DFT results

SrCoSeO6 (space group P312), (11-20) surface, 9.7 Å film by PBEsol → magnetic moment 0.11 μB per atom